crystal, symmetry, system, theory, surface energy per unit area [J/m2]
B1 LaS(100) surface, -, -, DFT-PBE, 0.5
RhPb, Pm-3m, (111) surface, r2SCAN+rVV10, 0.7
CaNiSi2(131) surface, Cmcm, non-spin-polarized, DFT-r2SCAN, 1.2
PtInCl7, C222, (100) surface, r2SCAN+rVV10, 0.2